{"compound": "AlAuCa(100) slab", "space_group": "P4/nmm", "system": "thickness t = 19.3 Å", "method": "HSE06", "computed band gap [eV]": 0.0}